r2SCAN meta-GGA predicts that Bi2RuNiZr2 (I-42d, No. 122) has a highest lattice vibrational frequency of 240 1/cm, a maximum ω_LO(Γ) of 240 1/cm, an average phonon frequency ⟨ω⟩ of 151 1/cm, a first-moment Debye temperature of 290 K, a largest frequency gap in the phonon band structure of 18 1/cm and a vibrational zero-point energy of 28.1 meV atom⁻¹.
r2SCAN meta-GGA predicts that CdAg2O4 (I41/amd, No. 141) has a highest lattice vibrational frequency of 634 1/cm, a maximum ω_LO(Γ) of 630 1/cm, an average phonon frequency ⟨ω⟩ of 311 1/cm, a first-moment Debye temperature of 596 K, a largest frequency gap in the phonon band structure of 55 1/cm and a vibrational zero-point energy of 57.8 meV atom⁻¹.
r2SCAN+rVV10 predicts that Sb4Se3 (R-3m) (remark: may be too low, without LO-TO splitting) has a highest lattice vibrational frequency of 197 1/cm.
r2SCAN meta-GGA gives Mg7Si8O24 (C2/m, No. 12) a highest lattice vibrational frequency of 1180 1/cm, a maximum ω_LO(Γ) of 1180 1/cm, an average phonon frequency ⟨ω⟩ of 502 1/cm, a first-moment Debye temperature of 963 K, a largest frequency gap in the phonon band structure of 82 1/cm and a vibrational zero-point energy of 93.3 meV atom⁻¹.
r2SCAN+rVV10 gives Mg4Se3S (Pmn21) a highest lattice vibrational frequency of 384 1/cm, a maximum ω_LO(Γ) of 384 1/cm, an average phonon frequency ⟨ω⟩ of 206 1/cm, a first-moment Debye temperature of 396 K, a largest frequency gap in the phonon band structure of 61 1/cm and a vibrational zero-point energy of 38.4 meV atom⁻¹.
r2SCAN+rVV10 gives WMoTe4 (P-6m2) a highest lattice vibrational frequency of 293 1/cm, a maximum ω_LO(Γ) of 293 1/cm, an average phonon frequency ⟨ω⟩ of 152 1/cm, a first-moment Debye temperature of 292 K, a largest frequency gap in the phonon band structure of 12 1/cm and a vibrational zero-point energy of 28.3 meV atom⁻¹.
r2SCAN+U gives PdCrF6 (P-1) a highest lattice vibrational frequency of 617 1/cm, a maximum ω_LO(Γ) of 617 1/cm, an average phonon frequency ⟨ω⟩ of 305 1/cm, a first-moment Debye temperature of 586 K, a largest frequency gap in the phonon band structure of 17 1/cm and a vibrational zero-point energy of 56.8 meV atom⁻¹.
r2SCAN meta-GGA predicts that CuYCaTeS2 (Cmcm, No. 63) has a highest lattice vibrational frequency of 313 1/cm, a maximum ω_LO(Γ) of 313 1/cm, an average phonon frequency ⟨ω⟩ of 163 1/cm, a first-moment Debye temperature of 313 K, a largest frequency gap in the phonon band structure of 0 1/cm and a vibrational zero-point energy of 30.3 meV atom⁻¹.